Simulation summary

Formula, Symmetry, Method, Result
Au1 N1 Y2, Cmcm, DFT (r2SCAN), density of states at the Fermi energy including spin-orbit interaction 0.47 per eV per atom
In9 Mg2 Sn1, P4/mmm, DFT (r2SCAN), density of states at the Fermi energy including spin-orbit interaction 0.37 per eV per atom
Au6 Ca2 Sn3, P-62m, DFT (r2SCAN), density of states at the Fermi energy including spin-orbit interaction 0.35 per eV per atom
In2 S6 Ta2 Ti1, C2/m, DFT (r2SCAN), density of states at the Fermi energy including spin-orbit interaction 0.34 per eV per atom
Co2 Mn1 Te6, C2/m, r2SCAN+rVV10, density of states at the Fermi energy including spin-orbit interaction 0.35 per eV per atom
Al8 Pt1 Y2, P4/mmm, DFT (r2SCAN), density of states at the Fermi energy including spin-orbit interaction 0.27 per eV per atom; cohesive energy per atom with spin-orbit coupling (SOC) 4.41 eV atom⁻¹
Hf3FePd12, P4/mmm, DFT (r2SCAN), density of states at the Fermi energy including spin-orbit interaction 0.10 per eV per atom
Co1 Fe1 Hf6, Amm2, DFT (r2SCAN), density of states at the Fermi energy including spin-orbit interaction 0.76 per eV per atom; cohesive energy per atom with spin-orbit coupling (SOC) 5.76 eV atom⁻¹
Ca2 Ir2 Sn1 Zn3, Cm, DFT (r2SCAN), density of states at the Fermi energy including spin-orbit interaction 0.49 per eV per atom
Cu2 F8 Ta1, P-3m1, DFT (r2SCAN), density of states at the Fermi energy including spin-orbit interaction 0.15 per eV per atom; cohesive energy per atom with spin-orbit coupling (SOC) 4.55 eV atom⁻¹
Ba2 In1 Sn8, P-1, DFT (r2SCAN), density of states at the Fermi energy including spin-orbit interaction 0.34 per eV per atom
Cu2Au3Zn2, C2/m, DFT (r2SCAN), density of states at the Fermi energy including spin-orbit interaction 0.25 per eV per atom
Al1 Au1 Ca2, P21/m, DFT (r2SCAN), density of states at the Fermi energy including spin-orbit interaction 0.72 per eV per atom
Cs3Sc2PaSe6, C2/m, r2SCAN+rVV10, density of states at the Fermi energy including spin-orbit interaction 0.51 per eV per atom
Y2Au4Zn3Al, P-4m2, DFT (r2SCAN), density of states at the Fermi energy including spin-orbit interaction 0.48 per eV per atom
Ag1 Br6 Mn1 Pb1, P312, r2SCAN+U+rVV10, density of states at the Fermi energy including spin-orbit interaction 0.59 per eV per atom